formula & symmetry & system & theory & remark & result \\
\hline
HCHO(ads) → CH2(ads) + O(ads) on Me-amd-precovered (2.5 nm⁻²) Ir(111) & - & 1.61 nm² cell, Me-amd: N,N'-dimethylacetamidinate & r²SCAN+rVV10//rev-vdW-DF2 & the same calculation in rev-vdW-DF2 missed its lab check on clean surfaces' barriers; any barrier to entering the layer is left out & apparent activation energy relative to the gas-phase reactant -0.19 eV \\
amorphous In2O3 & - & In atom (bonded to 6 O at 2.14 to 2.24 Å), pristine, quenched model 7 & r2SCAN & such values missed their lab check, which had only other elements; a learned potential made the glass & C_Q(¹¹⁵In) 119 MHz; electric-field-gradient (EFG) asymmetry η 0.86 \\
gas-phase dissociation SiH(NMe2)⁺ → SiH + NMe2⁺ (rearranged) & - & - & ωB97M-V//ωB97X-D3(BJ) & not checked against measurements & dissociation energy (T = 0 K) 1.76 eV \\
the reaction Al(CH3)Cl2* → Al(CH3)Cl* + Cl* on Co(0001) & - & - & RPBE//rev-vdW-DF2 & a bond is so stretched that an adsorbate may be little more than its pieces; further bonds break past the saddle & forward activation barrier from the adsorbed reactant 0.03 eV \\
diamond cubic Si & Fd-3m & B on Si's site next to Se on Si's site, charge 0, spin 1/2, about Cs symmetry, nucleus: Si with 3 Si at 2.34 to 2.35 Å and 1 Se at 2.51 Å, 4.02 Å from the atom with the most spin & PBEsol on HSE06 geometries & probably depends on the cell's size & net unpaired spin inside the atomic Voronoi polyhedron 0.080 electrons \\
cubic Al8SbAs7 & F-43m & Te substitutional on Sb (Te_Sb), chemically ordered alloy & HSE06 & - & nearest-neighbour distance d_NN of Te (neighbour: Al), charge +1 2.67 Å; Te off-site displacement, q = +1 0.01 Å \\
amorphous indium gallium zinc oxide with an atomic ratio of In:Ga:Zn = 1:1:2 & - & O atom (bonded to 2 Ga and 1 Zn; 2.53 Å from the defect) at an O vacancy holding one H (charge -1; as H on metal; the missing O was bonded to 1 In, 1 Ga and 2 Zn; nearest metals In at 1.6 Å, Ga at 1.6 Å, Zn at 2.5 Å, Ga at 2.9 Å and Zn at 2.9 Å) & LAK on r²SCAN geometries & such values missed their lab check; a learned potential made the glass; metals trap two of the electrons, and in HSE06 such forms are almost never as stable as charge +1 & ¹⁷O C_Q 2.90 MHz \\
cubic gallium(III) antimonide & F-43m & Zn substituting for Ga at the Ga core of a 30° Shockley partial, Burgers vector 1/6⟨112⟩, line along ⟨110⟩, glide plane (111), core structure: glide set, with its core atoms paired along the line, one defect per 17.3 Å of line & r2SCAN & this method missed its lab check in Si; only the best place tried, as it's hardly bound or is repelled; includes the potential of a charged line, which depends on the cell & dislocation binding energy of the defect with charge -1, positive if attractive 0.00 eV \\
β-Si3N4 & P63/m & Ge on Si's site next to interstitial H, net spin 1 μB at charge 0 and 0 μB at charge -1 & r²SCAN + one-dimensional multiphonon theory with HSE06 coupling & it has rearranged away from the named sites; one charge is never the lowest (negative U); other routes probably dominate; such values missed their lab check badly, and real capture can be far faster & hole-capture cross section of the -1 charge state at 300 K, direct multiphonon process 1.7e-15 cm² \\
bare wurtzite ZnO(10-10) & - & ordered monolayer of the carboxylic acid C3H6O2 (R-COOH → RCOO* + H*, R = ethyl, H* on a surface anion), 4.47 molecules per nm², 3 per cell & optB88-vdW on rev-vdW-DF2 geometries & not checked against measurements & average reaction energy per adsorbate (uncoated surface and gas as reference, negative = favourable) -2.26 eV \\
solid Ti(C13H19)2 (C13H19 has SMILES C=C(C)[CH-]C1=CCC2CC1C2(C)C) & - & molecular crystal, space group P212121, 8 formula units per primitive cell & r²SCAN+rVV10//rev-vdW-DF2 & the same calculation in rev-vdW-DF2 missed its lab check on differences between like compounds & static sublimation energy without vibrational contributions 140.8 kJ mol⁻¹; ΔH_sub(298 K) estimated as ΔE_static − 2RT 135.9 kJ mol⁻¹ \\
gaseous Ni(acac)I & - & acac: acetylacetonate & r²SCAN-D4//ωB97X-D3(BJ) & the singlet is spin-contaminated, so the true gap may be twice this & singlet–triplet gap (E_S − E_T) 33.9 kJ mol⁻¹ \\